Relaxed structures from a DFT study of Pt on Mg's site in MgZnO2 (Pmc21)

They can include metastable forms and reference structures, such as a clean host or a free molecule. Learned potentials proposed many of the starting structures, and made any amorphous part.

A periodic cell (Mg15O32PtZn16, charge +2, atomic moments summing to 1.8 μB), relaxed in r2SCAN with forces of up to 0.13 eV/Å left:
64
Lattice="-6.5291 5.614 5.1527 -6.5291 5.614 -5.1527 -6.5291 -5.614 5.1527" pbc="T T T"
Mg -6.53 4.506 -2.618
Mg -9.785 4.665 -2.569
O -8.168 3.75 -1.968
O -4.889 3.749 -1.971
O -9.779 6.535 -1.946
Zn -11.431 3.888 -0.064
Zn -11.318 9.281 -0.068
Mg -9.731 0.939 -0.047
Mg -3.32 0.934 -0.047
Mg -6.526 0.973 -0.011
Zn -8.156 3.747 0.022
Zn -4.899 3.745 0.02
Mg -13.058 6.588 0.015
Mg -9.777 6.572 0.033
Pt -13.022 0.895 0.345
O -13.083 10.116 0.522
O -8.155 1.869 0.589
O -4.897 1.868 0.59
O -11.321 1.985 0.551
O -13.059 4.707 0.621
O -9.79 4.699 0.597
O -6.527 4.737 0.627
O -11.414 7.469 0.601
O -13.032 0.895 2.491
Mg -9.798 -0.954 2.583
Mg -6.529 -0.927 2.556
Zn -14.798 1.941 2.584
Zn -8.142 1.851 2.567
Zn -4.904 1.853 2.569
Zn -11.283 1.957 2.599
Mg -6.528 4.637 2.631
Mg -13.058 4.675 2.597
Mg -9.801 4.665 2.557
Zn -14.691 7.478 2.585
Zn -11.421 7.478 2.585
O -8.148 -1.854 3.14
O -4.905 -1.854 3.134
O -8.182 3.743 3.132
O -4.876 3.744 3.137
O -9.789 0.914 3.208
O -6.523 0.925 3.199
O -14.681 3.755 3.199
O -11.427 3.769 3.199
O -16.327 6.521 3.156
O -13.056 6.548 3.175
O -9.78 6.527 3.156
Zn -8.152 -1.756 5.098
Zn -8.3 3.658 5.077
Mg -9.804 0.944 5.187
Mg -13.055 0.963 5.224
Zn -14.683 3.764 5.196
Zn -11.442 3.766 5.196
O -8.249 -3.662 5.703
O -13.062 4.719 5.749
O -9.79 -0.928 5.752
O -14.658 1.86 5.772
O -11.449 1.859 5.765
O -8.174 1.851 5.754
O -16.341 4.71 5.762
O -9.788 4.709 5.765
Mg -9.78 -0.958 7.713
Zn -14.691 1.879 7.79
Zn -11.41 1.878 7.78
O -13.043 0.9 8.592

A periodic cell (Mg15O32PtZn16, charge +4), relaxed in r2SCAN with forces of up to 0.24 eV/Å left:
64
Lattice="-6.5291 5.614 5.1527 -6.5291 5.614 -5.1527 -6.5291 -5.614 5.1527" pbc="T T T"
Mg -6.528 4.54 -2.595
Mg -9.789 4.66 -2.566
O -8.158 3.758 -1.979
O -4.897 3.756 -1.981
O -9.8 6.527 -1.937
Mg -9.674 0.902 -0.076
Mg -3.377 0.899 -0.075
Zn -11.423 3.896 -0.069
Zn -11.257 9.261 -0.08
Mg -6.526 0.978 0.001
Zn -8.146 3.746 0.01
Zn -4.909 3.745 0.008
Mg -13.057 6.577 0.014
Mg -9.795 6.56 0.045
Pt -13.046 0.976 0.328
O -11.375 1.886 0.513
O -13.073 10.301 0.462
O -8.163 1.882 0.604
O -4.888 1.881 0.603
O -13.057 4.668 0.623
O -9.8 4.666 0.595
O -6.527 4.727 0.634
O -11.433 7.487 0.607
O -13.042 0.938 2.425
Mg -6.528 -0.933 2.548
Mg -9.795 -0.956 2.587
Zn -8.132 1.85 2.579
Zn -4.916 1.852 2.579
Mg -6.527 4.628 2.633
Mg -13.056 4.669 2.615
Mg -9.798 4.654 2.558
Zn -14.673 7.485 2.591
Zn -11.439 7.483 2.59
Zn -14.82 1.925 2.665
Zn -11.272 1.934 2.668
O -16.317 6.523 3.138
O -9.793 6.525 3.14
O -8.146 -1.861 3.156
O -4.908 -1.86 3.156
O -9.772 0.91 3.219
O -6.524 0.916 3.2
O -14.686 3.744 3.186
O -8.174 3.746 3.152
O -4.881 3.747 3.154
O -11.423 3.751 3.187
O -13.056 6.543 3.185
Zn -8.161 -1.728 5.086
Zn -8.331 3.648 5.072
Mg -9.785 0.941 5.201
Zn -14.671 3.763 5.184
Zn -11.445 3.763 5.185
Mg -13.055 0.969 5.317
O -8.196 -3.747 5.665
O -9.782 -0.952 5.749
O -13.058 4.717 5.741
O -14.679 1.863 5.763
O -11.431 1.863 5.762
O -8.15 1.875 5.761
O -16.333 4.705 5.765
O -9.785 4.703 5.766
Mg -9.783 -0.965 7.712
Zn -14.742 1.903 7.755
Zn -11.37 1.904 7.755
O -13.051 0.942 8.596

A periodic cell (Mg15O32PtZn16), relaxed in r2SCAN with forces of up to 0.29 eV/Å left:
64
Lattice="-6.5291 5.614 5.1527 -6.5291 5.614 -5.1527 -6.5291 -5.614 5.1527" pbc="T T T"
Mg -6.569 4.725 -2.444
O -8.198 3.745 -1.994
O -4.917 3.759 -2.029
O -9.825 6.527 -1.975
Mg -9.65 0.921 -0.069
Zn -11.405 3.894 -0.056
Mg -3.263 0.879 -0.02
Mg -6.471 0.951 -0.002
Zn -8.185 3.732 -0.003
Zn -4.878 3.716 -0.034
Mg -9.837 6.629 -0.011
Zn -11.49 9.436 0.033
Pt -12.7 1.17 0.495
O -8.087 1.849 0.581
O -4.838 1.844 0.589
O -6.518 4.562 0.579
O -13.073 4.696 0.602
O -9.779 4.764 0.593
O -11.486 7.532 0.574
O -10.997 2.098 0.679
O -13.21 10.409 0.659
Mg -9.797 -0.961 2.58
Mg -6.561 -0.975 2.564
Mg -3.287 -0.953 2.569
Zn -8.18 1.85 2.559
Zn -4.911 1.872 2.574
Mg -9.817 4.648 2.556
Mg -6.558 4.609 2.555
Mg -13.073 4.659 2.579
Zn -14.673 7.491 2.563
Zn -11.442 7.485 2.563
Zn -14.659 1.819 2.729
Zn -11.464 1.83 2.826
O -14.707 3.743 3.133
O -16.3 6.508 3.139
O -8.18 -1.878 3.207
O -4.917 -1.859 3.151
O -9.777 0.89 3.215
O -6.536 0.9 3.164
O -8.195 3.732 3.165
O -4.929 3.75 3.206
O -11.449 3.76 3.17
O -13.059 6.528 3.18
O -9.828 6.52 3.177
O -13.093 0.911 3.481
Mg -6.548 0.961 5.128
Zn -8.253 3.743 5.135
Zn -14.711 3.759 5.129
Zn -8.131 -1.962 5.181
Mg -9.76 0.91 5.184
Zn -11.467 3.72 5.163
Mg -13.083 0.933 5.51
O -14.787 1.931 5.724
O -11.347 1.869 5.719
O -8.146 1.879 5.733
O -8.145 -3.918 5.803
O -9.76 -0.988 5.751
O -16.352 4.715 5.756
O -13.087 4.697 5.75
O -9.848 4.669 5.765
Mg -9.825 -0.988 7.717
O -13.087 0.909 7.731
Zn -14.743 1.875 7.73
Zn -11.418 1.859 7.747

A periodic cell (Mg15O32PtZn16, atomic moments summing to 1.8 μB), relaxed in r2SCAN with forces of up to 0.29 eV/Å left:
64
Lattice="-6.5291 5.614 5.1527 -6.5291 5.614 -5.1527 -6.5291 -5.614 5.1527" pbc="T T T"
Mg -6.542 4.687 -2.41
O -8.196 3.742 -1.977
O -4.882 3.747 -1.99
O -9.793 6.535 -1.985
Mg -9.777 0.964 -0.004
Mg -6.516 0.969 0.002
Mg -3.239 0.953 0.008
Zn -8.185 3.728 0.006
Zn -4.877 3.719 -0.005
Zn -11.429 3.846 -0.016
Mg -9.801 6.575 -0.019
Zn -11.378 9.313 -0.008
Pt -12.882 0.785 0.327
O -8.156 1.848 0.592
O -4.871 1.843 0.592
O -6.526 4.585 0.563
O -13.068 4.714 0.607
O -9.787 4.719 0.612
O -11.433 7.452 0.591
O -11.304 2.013 0.686
O -13.113 10.043 0.718
Mg -6.535 4.627 2.548
Mg -6.539 -0.952 2.572
Mg -9.797 -0.95 2.575
Mg -3.269 -0.947 2.57
Zn -8.168 1.864 2.569
Zn -4.894 1.865 2.57
Mg -13.064 4.684 2.578
Mg -9.794 4.677 2.578
Zn -14.692 7.483 2.581
Zn -11.426 7.483 2.579
Zn -14.638 1.868 2.719
Zn -11.473 1.871 2.753
O -8.169 -1.847 3.185
O -4.902 -1.841 3.17
O -9.793 0.915 3.177
O -6.531 0.923 3.176
O -8.172 3.747 3.169
O -4.902 3.745 3.177
O -14.695 3.785 3.157
O -11.433 3.792 3.167
O -16.326 6.537 3.192
O -13.058 6.549 3.187
O -9.792 6.544 3.201
O -13.064 0.928 3.428
Mg -9.79 0.927 5.146
Mg -6.535 0.963 5.143
Zn -8.268 3.666 5.132
Zn -14.697 3.781 5.143
Zn -8.152 -1.853 5.16
Zn -11.441 3.773 5.152
Mg -13.063 0.96 5.476
O -8.168 1.822 5.748
O -14.777 1.934 5.704
O -11.341 1.92 5.705
O -8.156 -3.725 5.823
O -9.791 -0.937 5.764
O -16.348 4.72 5.759
O -13.068 4.716 5.76
O -9.79 4.711 5.759
Mg -9.808 -0.947 7.73
O -13.066 0.934 7.698
Zn -14.727 1.899 7.716
Zn -11.398 1.895 7.723

A periodic cell (Mg15O32PtZn16, charge -2), relaxed in r2SCAN with forces of up to 0.49 eV/Å left:
64
Lattice="-6.5291 5.614 5.1527 -6.5291 5.614 -5.1527 -6.5291 -5.614 5.1527" pbc="T T T"
Mg -9.76 4.682 -2.601
Mg -6.504 4.727 -2.5
O -8.149 3.76 -1.976
O -4.853 3.759 -1.963
O -9.76 6.542 -1.976
Zn -11.238 9.29 -0.061
Mg -3.238 0.914 -0.001
Mg -9.791 0.967 -0.002
Mg -6.513 0.957 -0.035
Zn -8.151 3.727 0.009
Zn -4.849 3.731 0.017
Zn -11.421 3.755 0.015
Mg -9.744 6.548 -0.018
Pt -0.656 0.552 0.464
O -8.129 1.839 0.569
O -4.888 1.834 0.562
O -6.506 4.569 0.636
O -9.746 4.713 0.607
O -13.022 4.809 0.575
O -11.358 7.43 0.575
O -11.252 1.982 0.662
O -12.852 9.917 0.708
Zn -8.165 1.867 2.548
Zn -4.842 1.853 2.535
Mg -13.047 4.688 2.533
Zn -14.664 7.518 2.541
Mg -9.783 -0.934 2.55
Mg -6.493 -0.929 2.552
Zn -14.57 1.813 2.593
Zn -11.495 1.839 2.564
Mg -6.514 4.633 2.635
Mg -9.786 4.653 2.568
Zn -11.4 7.514 2.555
O -8.137 -1.81 3.123
O -4.832 3.739 3.122
O -14.655 3.762 3.137
O -11.44 3.777 3.124
O -4.871 -1.815 3.18
O -9.774 0.921 3.161
O -6.502 0.948 3.156
O -8.169 3.729 3.169
O -16.271 6.542 3.181
O -9.808 6.527 3.173
O -13.039 6.555 3.15
O -12.988 0.933 3.483
Zn -8.129 -1.668 5.09
Mg -9.788 1.024 5.111
Mg -6.506 1.055 5.123
Zn -14.654 3.729 5.119
Zn -11.498 3.721 5.093
Zn -8.206 3.861 5.181
Mg -13.031 0.933 5.511
O -9.804 -0.821 5.739
O -8.159 1.911 5.713
O -16.252 4.716 5.741
O -13.073 4.723 5.744
O -8.418 -3.412 5.755
O -14.738 1.908 5.754
O -11.35 1.918 5.752
O -9.953 4.66 5.764
Mg -9.751 -0.935 7.692
O -13.019 0.933 7.748
Zn -14.691 1.877 7.801
Zn -11.369 1.913 7.767

A periodic cell (Mg15O32PtZn16, charge -1, atomic moments summing to 0.9 μB), relaxed in r2SCAN with forces of up to 0.35 eV/Å left:
64
Lattice="-6.5291 5.614 5.1527 -6.5291 5.614 -5.1527 -6.5291 -5.614 5.1527" pbc="T T T"
Mg -9.763 4.669 -2.593
Mg -6.492 4.699 -2.456
O -4.84 3.75 -1.963
O -8.151 3.751 -1.991
O -9.752 6.534 -1.995
Zn -11.231 9.249 -0.061
Mg -9.882 0.968 0.015
Mg -6.542 0.979 -0.017
Mg -3.218 0.984 -0.008
Zn -11.464 3.728 0.019
Zn -8.161 3.718 -0.006
Zn -4.857 3.734 0.016
Mg -9.747 6.521 -0.026
Pt -13.475 0.594 0.446
O -8.202 1.835 0.574
O -4.887 1.84 0.569
O -11.525 1.873 0.64
O -6.522 4.577 0.6
O -9.787 4.661 0.597
O -13.029 4.786 0.591
O -11.357 7.406 0.581
O -12.877 9.886 0.712
Zn -4.846 1.856 2.542
Mg -9.784 -0.931 2.551
Mg -6.492 -0.926 2.554
Zn -14.585 1.855 2.637
Zn -11.506 1.863 2.639
Zn -8.16 1.869 2.553
Mg -6.503 4.643 2.595
Mg -16.289 4.692 2.553
Mg -13.039 4.7 2.552
Mg -9.767 4.673 2.566
Zn -14.682 7.491 2.56
Zn -11.399 7.501 2.563
O -8.137 -1.795 3.133
O -9.799 0.94 3.138
O -4.841 3.741 3.13
O -14.658 3.788 3.147
O -11.414 3.788 3.128
O -4.872 -1.822 3.182
O -6.506 0.95 3.157
O -8.149 3.741 3.166
O -9.774 6.544 3.178
O -16.307 6.553 3.202
O -13.042 6.564 3.168
O -13.022 0.928 3.469
Zn -8.139 -1.678 5.102
Mg -9.792 1.008 5.103
Mg -6.5 1.022 5.128
Zn -14.652 3.767 5.128
Zn -11.426 3.783 5.109
Zn -8.159 3.767 5.155
Mg -13.035 0.958 5.497
O -9.809 -0.834 5.745
O -14.754 1.925 5.724
O -8.156 1.866 5.723
O -11.337 1.956 5.72
O -16.284 4.72 5.744
O -13.036 4.731 5.743
O -9.798 4.714 5.746
O -8.3 -3.453 5.775
O -13.026 0.947 7.71
Zn -11.374 1.919 7.732
Zn -14.688 1.916 7.755

A periodic cell (Mg15O32PtZn16, charge +1, atomic moments summing to 0.9 μB), relaxed in r2SCAN with forces of up to 0.20 eV/Å left:
64
Lattice="-6.5291 5.614 5.1527 -6.5291 5.614 -5.1527 -6.5291 -5.614 5.1527" pbc="T T T"
Mg -6.557 4.463 -2.624
Mg -9.783 4.675 -2.572
O -4.894 3.73 -1.976
O -9.746 6.548 -1.956
O -8.196 3.731 -1.942
Zn -11.444 3.97 -0.084
Mg -3.256 0.947 -0.024
Mg -9.793 0.99 -0.026
Mg -6.526 0.976 -0.015
Zn -4.897 3.729 0.015
Zn -8.175 3.755 0.043
Mg -13.07 6.632 0.015
Mg -9.754 6.626 0.021
Zn -11.409 9.34 -0.036
Pt -12.829 0.767 0.379
O -13.239 9.988 0.547
O -8.161 1.867 0.582
O -4.884 1.852 0.586
O -11.317 2.156 0.558
O -6.522 4.728 0.621
O -13.079 4.769 0.618
O -9.777 4.764 0.588
O -11.405 7.488 0.598
Zn -14.727 1.908 2.519
Mg -9.81 4.69 2.543
Mg -9.806 -0.964 2.579
Mg -6.542 -0.917 2.553
O -12.96 0.837 2.579
Zn -8.142 1.844 2.557
Zn -4.881 1.848 2.568
Zn -11.276 1.983 2.564
Mg -16.313 4.642 2.576
Mg -6.53 4.624 2.629
Mg -13.068 4.679 2.586
Zn -14.705 7.47 2.582
Zn -11.399 7.458 2.585
O -8.15 -1.853 3.142
O -4.911 -1.832 3.106
O -8.206 3.737 3.099
O -9.788 0.911 3.194
O -6.517 0.937 3.195
O -14.677 3.731 3.197
O -4.883 3.729 3.151
O -11.43 3.794 3.201
O -16.329 6.514 3.17
O -9.75 6.539 3.169
O -13.054 6.553 3.172
Zn -8.134 -1.802 5.123
Zn -8.387 3.63 5.05
Mg -13.048 0.949 5.17
Mg -9.826 0.915 5.174
Zn -14.708 3.763 5.193
Zn -11.471 3.773 5.194
O -8.193 -3.672 5.703
O -13.092 4.729 5.748
O -9.799 -0.945 5.761
O -8.219 1.821 5.753
O -14.624 1.868 5.795
O -11.456 1.859 5.751
O -16.364 4.725 5.756
O -9.833 4.712 5.768
Zn -14.617 1.86 7.84
Zn -11.412 1.882 7.782
O -12.963 0.848 8.589

A periodic cell (Mg15O32PtZn16, charge +1, atomic moments summing to 2.7 μB), relaxed in r2SCAN with forces of up to 0.15 eV/Å left:
64
Lattice="-6.5291 5.614 5.1527 -6.5291 5.614 -5.1527 -6.5291 -5.614 5.1527" pbc="T T T"
Mg -9.795 4.663 -2.56
Mg -6.528 4.636 -2.473
O -8.179 3.741 -1.974
O -4.878 3.74 -1.974
O -9.797 6.533 -1.962
Mg -9.753 0.944 0.01
Mg -3.299 0.943 0.01
Mg -6.527 0.96 0.018
Zn -8.171 3.74 0.008
Zn -4.886 3.74 0.008
Zn -11.425 3.82 0.005
Mg -13.058 6.578 0.017
Mg -9.79 6.562 0.008
Zn -11.358 9.309 0.005
O -11.354 1.929 0.642
O -8.153 1.87 0.609
O -4.899 1.869 0.609
O -13.058 4.706 0.625
O -9.785 4.7 0.623
O -6.528 4.691 0.582
O -11.417 7.457 0.609
O -13.059 10.159 0.68
Mg -6.529 4.608 2.538
Mg -9.791 -0.95 2.593
Mg -6.53 -0.945 2.588
Zn -8.156 1.865 2.59
Zn -4.901 1.866 2.59
Mg -16.327 4.661 2.593
Mg -13.058 4.668 2.597
Mg -9.789 4.661 2.591
Zn -14.686 7.474 2.596
Zn -11.43 7.473 2.595
Zn -14.693 1.874 2.662
Zn -11.421 1.875 2.661
O -8.157 -1.858 3.185
O -4.902 -1.857 3.184
O -13.056 0.914 3.192
O -9.788 0.919 3.191
O -6.528 0.923 3.201
O -14.692 3.761 3.177
O -11.423 3.762 3.177
O -8.155 3.757 3.186
O -4.903 3.757 3.187
O -16.335 6.534 3.201
O -13.058 6.535 3.201
O -9.782 6.532 3.201
Pt -6.519 -4.728 5.129
Zn -8.16 -1.802 5.16
Mg -9.795 0.945 5.161
Mg -13.058 0.959 5.176
Zn -8.229 3.693 5.156
Zn -14.68 3.759 5.162
Zn -11.436 3.76 5.162
O -14.694 1.871 5.732
O -11.42 1.87 5.729
O -8.225 -3.692 5.796
O -9.799 -0.917 5.778
O -8.17 1.842 5.762
O -16.322 4.7 5.775
O -13.058 4.701 5.773
O -9.793 4.698 5.775
Zn -14.756 1.913 7.697
Zn -11.361 1.915 7.694
O -13.059 0.931 8.185

A periodic cell (Mg15O32PtZn16, charge +3, atomic moments summing to 0.9 μB), relaxed in r2SCAN with forces of up to 0.23 eV/Å left:
64
Lattice="-6.5291 5.614 5.1527 -6.5291 5.614 -5.1527 -6.5291 -5.614 5.1527" pbc="T T T"
Mg -6.528 4.468 -2.587
Mg -9.786 4.661 -2.573
O -8.179 3.741 -1.97
O -4.875 3.74 -1.973
O -9.771 6.535 -1.956
Zn -11.446 3.913 -0.071
Zn -11.258 9.249 -0.09
Mg -3.3 0.948 -0.045
Mg -9.75 0.952 -0.046
Mg -6.525 0.99 -0.004
Zn -8.159 3.747 0.015
Zn -4.894 3.746 0.013
Mg -13.055 6.609 0.015
Mg -9.774 6.562 0.03
Pt -13.054 0.83 0.342
O -11.481 1.983 0.527
O -13.067 10.132 0.503
O -8.177 1.875 0.592
O -4.872 1.875 0.592
O -13.056 4.731 0.625
O -9.805 4.681 0.597
O -6.526 4.727 0.621
O -11.406 7.473 0.609
Mg -6.526 -0.917 2.545
O -13.05 0.855 2.462
Mg -9.797 -0.953 2.579
Zn -8.146 1.847 2.566
Zn -4.905 1.849 2.566
Zn -14.783 1.94 2.633
Zn -11.321 1.943 2.634
Mg -6.527 4.605 2.616
Mg -13.056 4.69 2.607
Mg -9.804 4.664 2.56
Zn -14.7 7.469 2.597
Zn -11.411 7.466 2.599
O -8.141 -1.85 3.139
O -4.911 -1.852 3.139
O -8.185 3.738 3.135
O -4.869 3.74 3.138
O -9.807 0.92 3.197
O -6.524 0.931 3.199
O -14.678 3.756 3.195
O -11.431 3.759 3.195
O -16.345 6.524 3.165
O -9.762 6.527 3.165
O -13.056 6.559 3.182
Zn -8.135 -1.704 5.082
Zn -8.332 3.631 5.06
Mg -9.807 0.944 5.183
Zn -14.673 3.779 5.194
Zn -11.44 3.778 5.194
Mg -13.055 0.965 5.281
O -8.095 -3.639 5.679
O -9.776 -0.938 5.75
O -13.057 4.732 5.742
O -14.666 1.871 5.771
O -11.444 1.869 5.769
O -8.177 1.857 5.761
O -16.346 4.727 5.759
O -9.769 4.724 5.76
Mg -9.777 -0.953 7.714
Zn -14.693 1.889 7.78
Zn -11.411 1.888 7.777
O -13.05 0.863 8.6

A periodic cell (Mg15O32PtZn16, atomic moments summing to 1.8 μB), relaxed in r2SCAN with forces of up to 0.26 eV/Å left:
64
Lattice="-6.5291 5.614 5.1527 -6.5291 5.614 -5.1527 -6.5291 -5.614 5.1527" pbc="T T T"
Mg -9.792 4.692 -2.564
Mg -6.544 4.627 -2.331
O -9.772 6.567 -1.982
O -8.22 3.741 -1.907
O -4.868 3.742 -1.909
Mg -9.834 0.96 -0.001
Mg -6.544 0.974 0.002
Mg -3.255 0.964 -0.001
Zn -11.477 3.794 -0.012
Mg -9.781 6.564 -0.006
Zn -11.361 9.309 -0.018
Zn -8.205 3.731 0.073
Zn -4.885 3.741 0.071
O -8.19 1.847 0.611
O -11.454 1.923 0.562
O -4.899 1.853 0.606
O -13.075 4.749 0.621
O -9.823 4.705 0.621
O -6.547 4.709 0.607
O -11.407 7.449 0.59
O -13.065 9.867 0.902
Mg -9.823 -0.924 2.586
Mg -6.543 -0.913 2.565
Zn -14.654 1.886 2.552
Zn -11.488 1.879 2.554
Zn -8.182 1.876 2.592
Zn -4.898 1.873 2.587
Mg -16.324 4.678 2.581
Mg -13.073 4.688 2.585
Mg -9.82 4.677 2.583
Mg -6.543 4.719 2.593
Zn -14.712 7.501 2.58
Zn -11.443 7.501 2.58
O -8.179 -1.789 3.159
O -4.907 -1.788 3.162
O -9.839 0.951 3.171
O -6.54 0.953 3.192
O -14.698 3.765 3.166
O -11.447 3.762 3.164
O -8.173 3.774 3.163
O -4.912 3.771 3.159
O -16.342 6.546 3.187
O -9.813 6.544 3.188
O -13.076 6.56 3.185
O -13.073 0.925 3.251
Zn -8.141 -1.821 5.137
Mg -9.833 0.954 5.147
Zn -8.248 3.708 5.141
Zn -11.441 3.76 5.15
Pt -6.544 -5.16 5.163
Mg -13.073 0.996 5.217
Mg -6.545 0.992 5.165
Zn -14.693 3.759 5.152
O -8.163 -3.688 5.713
O -8.209 1.843 5.743
O -13.068 4.715 5.748
O -9.793 -0.906 5.772
O -14.715 1.891 5.761
O -11.43 1.892 5.76
O -16.332 4.704 5.764
O -9.809 4.71 5.768
Zn -14.761 1.949 7.75
Zn -11.395 1.95 7.751
O -13.077 1.059 8.225

A periodic cell (Mg15O32PtZn16, atomic moments summing to 1.9 μB), relaxed in r2SCAN with forces of up to 0.15 eV/Å left:
64
Lattice="-6.5291 5.614 5.1527 -6.5291 5.614 -5.1527 -6.5291 -5.614 5.1527" pbc="T T T"
Mg -6.51 4.694 -2.616
O -8.138 3.776 -2.019
O -4.898 3.764 -2.003
O -9.815 6.513 -1.933
Mg -9.772 0.906 -0.056
Mg -3.402 0.922 -0.057
Mg -6.579 0.951 -0.029
Zn -11.446 3.718 -0.025
Zn -8.156 3.75 -0.02
Zn -4.905 3.751 -0.008
Mg -9.805 6.549 0.033
Zn -11.361 9.357 -0.044
O -11.359 1.825 0.543
O -8.188 1.866 0.564
O -4.982 1.866 0.563
O -13.059 4.711 0.585
O -9.809 4.666 0.584
O -6.535 4.686 0.622
O -11.428 7.486 0.575
O -12.989 10.287 0.551
Zn -11.441 1.846 2.537
Zn -4.888 1.851 2.545
Mg -9.791 4.635 2.546
Zn -14.66 7.508 2.541
Mg -9.793 -0.95 2.565
Mg -6.518 -0.956 2.553
Mg -3.26 -0.95 2.57
Zn -8.164 1.867 2.551
Mg -6.503 4.622 2.598
Mg -13.049 4.664 2.559
Zn -11.442 7.504 2.557
Zn -14.715 1.874 2.713
O -8.156 -1.868 3.134
O -4.889 -1.857 3.148
O -11.426 3.735 3.133
O -4.851 3.73 3.129
O -16.268 6.523 3.135
O -9.809 6.519 3.137
O -13.061 0.927 3.218
O -9.796 0.925 3.154
O -6.533 0.914 3.156
O -8.159 3.748 3.151
O -14.673 3.774 3.175
O -13.053 6.532 3.157
Zn -8.183 -1.754 5.102
Mg -9.794 1.012 5.122
Mg -6.524 0.976 5.125
Zn -11.434 3.743 5.125
Zn -8.148 3.795 5.134
Mg -13.043 0.941 5.189
Zn -14.668 3.73 5.16
Pt -6.905 -4.4 5.252
O -9.823 -0.851 5.711
O -14.688 1.846 5.741
O -11.423 1.883 5.738
O -8.147 1.898 5.707
O -13.049 4.701 5.739
O -9.805 4.697 5.745
O -16.286 4.679 5.753
O -8.607 -3.524 5.905
Mg -9.769 -0.96 7.675
Zn -14.673 1.843 7.743
Zn -11.361 1.88 7.729
O -12.982 0.902 8.246

A periodic cell (Mg15O32PtZn16), relaxed in r2SCAN with forces of up to 0.34 eV/Å left:
64
Lattice="-6.5291 5.614 5.1527 -6.5291 5.614 -5.1527 -6.5291 -5.614 5.1527" pbc="T T T"
Mg -9.799 4.677 -2.543
Mg -6.512 4.627 -2.351
O -9.747 6.58 -2.018
O -4.855 3.734 -1.905
O -8.191 3.755 -1.919
Mg -3.269 0.914 -0.023
Mg -9.793 0.982 0.006
Mg -6.514 0.971 -0.008
Zn -11.448 3.776 0.021
Mg -13.069 6.626 0.014
Mg -9.768 6.582 -0.035
Zn -11.296 9.313 -0.027
Zn -8.194 3.729 0.074
Zn -4.881 3.739 0.073
O -8.134 1.847 0.603
O -4.874 1.851 0.603
O -11.285 1.983 0.634
O -9.786 4.748 0.596
O -6.534 4.721 0.621
O -13.056 4.766 0.624
O -11.392 7.465 0.576
O -12.969 9.916 0.862
Zn -14.626 1.883 2.507
Zn -11.45 1.888 2.537
Mg -9.826 -0.906 2.585
Mg -6.534 -0.907 2.564
Zn -8.2 1.833 2.585
Zn -4.898 1.875 2.582
Mg -16.326 4.674 2.587
Mg -13.065 4.687 2.586
Mg -9.839 4.658 2.554
Mg -6.585 4.691 2.6
Zn -14.718 7.51 2.583
Zn -11.451 7.501 2.567
O -8.18 -1.776 3.138
O -14.694 3.747 3.143
O -8.208 3.729 3.122
O -4.919 -1.802 3.182
O -13.065 0.926 3.223
O -9.833 0.934 3.237
O -6.528 0.953 3.196
O -11.456 3.767 3.204
O -4.926 3.786 3.16
O -16.347 6.54 3.187
O -9.838 6.529 3.169
O -13.081 6.562 3.176
Pt -6.901 -5.235 5.14
Zn -8.119 -1.754 5.105
Zn -8.28 3.72 5.107
Zn -14.676 3.766 5.141
Mg -13.078 0.988 5.188
Mg -9.842 0.961 5.202
Zn -11.465 3.722 5.181
O -8.15 -3.668 5.598
O -8.205 1.866 5.75
O -13.072 4.721 5.75
O -9.78 -0.918 5.783
O -14.703 1.898 5.758
O -11.468 1.859 5.841
O -16.3 4.718 5.761
O -9.856 4.68 5.798
Zn -14.82 1.97 7.733
Zn -11.445 1.922 7.843
O -13.184 1.044 8.372

A periodic cell (Mg15O32PtZn16, charge -1, atomic moments summing to 0.9 μB), relaxed in r2SCAN with forces of up to 0.19 eV/Å left:
64
Lattice="-6.5291 5.614 5.1527 -6.5291 5.614 -5.1527 -6.5291 -5.614 5.1527" pbc="T T T"
Mg -6.541 4.682 -2.511
O -8.194 3.749 -1.977
O -4.893 3.751 -1.967
O -9.764 6.542 -1.953
Mg -9.896 0.971 0.013
Mg -6.536 0.973 0.004
Mg -3.171 0.976 -0.004
Zn -8.216 3.714 -0.008
Zn -4.863 3.717 0.001
Zn -11.486 3.756 0
Mg -9.793 6.559 0.009
Zn -11.452 9.365 0.008
O -8.209 1.829 0.581
O -4.859 1.829 0.58
O -6.544 4.562 0.568
O -9.816 4.691 0.613
O -13.076 4.765 0.598
O -11.414 7.449 0.579
O -11.486 1.921 0.681
O -13.052 10.084 0.736
Mg -9.862 -0.903 2.543
Mg -6.53 4.498 2.539
Mg -6.545 -0.921 2.578
Mg -3.24 -0.913 2.555
Zn -8.211 1.848 2.562
Zn -4.856 1.838 2.562
Zn -11.532 1.879 2.641
Mg -16.331 4.676 2.588
Mg -13.074 4.701 2.565
Mg -9.81 4.67 2.582
Zn -14.697 7.499 2.557
Zn -11.457 7.508 2.554
Zn -14.612 1.875 2.718
O -8.226 -1.742 3.133
O -4.879 -1.772 3.154
O -9.848 0.945 3.164
O -6.535 0.958 3.158
O -8.198 3.724 3.161
O -4.871 3.709 3.162
O -14.688 3.797 3.186
O -11.455 3.793 3.162
O -16.328 6.554 3.195
O -13.075 6.562 3.188
O -9.83 6.553 3.171
O -13.059 0.895 3.386
Pt -6.724 -4.305 4.488
Zn -8.143 -1.836 5.128
Mg -9.801 0.96 5.125
Mg -6.538 1.007 5.132
Zn -11.425 3.801 5.14
Zn -14.706 3.79 5.164
Zn -8.136 3.776 5.166
Mg -13.044 0.923 5.404
O -8.188 1.847 5.73
O -14.732 1.908 5.749
O -11.371 1.933 5.71
O -16.35 4.716 5.738
O -9.783 4.726 5.745
O -9.798 -0.901 5.768
O -13.065 4.72 5.767
O -8.156 -3.657 5.919
O -12.947 0.809 7.694
Zn -14.781 1.971 7.717
Zn -11.325 1.986 7.695
